Within r²SCANh, Sn24Ge7O37(SeO3) in P1 is found to have a formation energy of -1.40 eV/atom.

Within r²SCAN+rVV10, FeGa$_{15}$Si$_8$Te$_8$ in C2 is found to have a formation energy of -0.12 eV/atom.

Within r²SCAN+rVV10, Bi$_3$O$_2$Se$_3$ in I4/mmm is found to have a formation energy of -0.80 eV/atom.

monoclinic LiYO$_2$ was studied in DFT-r2SCAN, where its formation energy equals -3.16 eV/atom.

Within DFT-r2SCAN, Ni3Zn in P63/mmc is found to have a formation energy of -0.10 eV/atom.

Within r²SCAN+rVV10, DyCoB in P4/nmm is found to have a formation energy of -0.48 eV/atom.

HgCdTe$_2$ in P$\bar{4}$m2 was studied in r²SCANh, where its formation energy equals -0.42 eV/atom.

Within r²SCAN+rVV10, Ag2CdSnTe2Se2 in C2 is found to have a formation energy of -0.30 eV/atom.

Within DFT-r2SCAN, Cu$_{48}$Sn$_{15}$As in Fmm2 (without spin polarization) is found to have a formation energy of 0.03 eV/atom.

Within r²SCAN+rVV10, CuSn$_2$As$_3$ in Imm2 (without spin polarization) is found to have a formation energy of -0.09 eV/atom.

Within DFT-r2SCAN, Cu2ZrTe3 in C2/m is found to have a formation energy of -0.61 eV/atom.

Within HSEsol, Cd$_8$Al$_8$Sb$_7$AsTe$_8$ in P1 is found to have a formation energy of -0.40 eV/atom.

Within optB86b-vdW, RbIrAs in P4/nmm is found to have a formation energy of -0.36 eV/atom.

Within DFT-r2SCAN, zinc-blende BeSe in F-43m is found to have a formation energy of -0.94 eV/atom.

Within r²SCAN+rVV10, CaTe (calcium telluride) in P6$_3$/mmc is found to have a formation energy of -1.88 eV/atom. Measurements on CaTe (Fm-3m) find a formation enthalpy of -272.1 kJ/mol, or -1.41 eV/atom.

Within HSEsol, Al$_{31}$Si$_{16}$BiTe$_{16}$ in P2 is found to have a formation energy of -0.17 eV/atom.

Within DFT-r2SCAN, ε-tricopper antimonide is found to have a formation energy of 0.10 eV/atom. In experiments on Cu3Sb (phase not stated), the formation enthalpy is -2.5 kcal/mol (298 K).

SrAu$_2$SiSe$_4$ in C222$_1$ was studied in r²SCAN+rVV10, where its formation energy equals -0.79 eV/atom.

Within DFT-r2SCAN, NaLaPdO$_3$ in P$\bar{1}$ is found to have a formation energy of -2.05 eV/atom.

Within r²SCAN+D4, Ta$_3$Te$_4$S$_2$ in C2/m is found to have a formation energy of -0.65 eV/atom.

Within DFT-r2SCAN, Th6MnTl2 in P-62m is found to have a formation energy of -0.08 eV/atom.

Within DFT-r2SCAN, MgGe$_2$O$_5$ in Cmcm is found to have a formation energy of -2.06 eV/atom.

Within r²SCAN+rVV10, SrPd$_2$In in P6$_3$/mmc is found to have a formation energy of -0.67 eV/atom.

Bi8CrSb3S16Br4 in C2/m was studied in r²SCAN+rVV10, where its formation energy equals -0.51 eV/atom.

Within DFT-PBEsol, Zr$_2$TaC$_2$ in C2/c is found to have a formation energy of -0.77 eV/atom.

Within r²SCAN+rVV10, Ga$_2$AlAsSe$_3$ in Cm is found to have a formation energy of -0.70 eV/atom.

Within HSEsol, Pb$_{15}$MgTe$_{16}$ in Im$\bar{3}$m is found to have a formation energy of -0.47 eV/atom.

Within DFT-r2SCAN, Y$_2$W$_3$Ge$_4$ in Pnma is found to have a formation energy of -0.37 eV/atom.

Within r²SCAN+D4, Sc$_2$C (discandium carbide) in P$\bar{3}$m1 is found to have a formation energy of -0.56 eV/atom.

spinel CuCo$_2$Se$_4$ was studied in DFT-r2SCAN, where its formation energy equals -0.36 eV/atom.

Within DFT-HSE06, SrAg$_2$SiSe$_4$ in I$\bar{4}$2m is found to have a formation energy of -0.87 eV/atom.

TbTiSi in P4/nmm was studied in DFT-PBEsol, where its formation energy equals -0.68 eV/atom.